Formula & Case & Functional & Remark & log₁₀ of the uptake-rate ratio of TiN(100) to HfO2 at 550 °C \\
\hline
adsorbate-free TiN(100) paired with non-crystalline HfO2 bearing 6.7 OH per square nanometre & initial uptake of MoO2Cl2 after the inhibitor pyridine (100 Pa; a full layer wherever it stays), p_precursor = 10 Pa & transition-state theory on rev-vdW-DF2//r²SCAN+rVV10 (no better than guessing on published processes) & this method missed its lab check on sticking probabilities; first steps on ideal surfaces, not a film's selectivity; one patch of a glass that a learned potential made; this approach missed its lab check on selectivity; uptake on TiN(100) is rough & 0.4 \\